MoPI [P-6m2] by rev-vdW-DF2 -> lattice constant a 3.402 Å, lattice constant c 12.38 Å, density 6.792 g/cm³, mean distance to the nearest neighbour 2.622 Å